Simulation summary

compound  space group  functional  result
Cl8Pb2Th  Cm, monoclinic  r2SCAN+rVV10  hole mass (along b) 0.59 m_e; hole mass (at 12° from [101]) 2.1 m_e; hole mass (at 9° from [10−1]) 8.8 m_e
Li4Se8Tm3Y  R-3m, rhombohedral  r2SCAN meta-GGA  hole mass (in the ab plane) 1.7 m_e; hole mass (along c) 0.37 m_e